At the r²SCANh level, monoclinic Ga15Sn8IrO40 (Pm) shows a heat of formation of -1.87 eV/atom.

At the DFT (r2SCAN) level, wollastonite-2M (calcium metasilicate) shows a modulus of elasticity in shear of 51 GPa and a Young's modulus of 131 GPa.

At the hybrid DFT (HSE06) level, monoclinic GaRhO3 (C2/m) shows a volume of 10.9 Å³/atom.

According to DFT (r2SCAN), the (0001) facet of rhombohedral Be5Se3F10 (R-3) has a surface formation energy of 0.39 J/m2.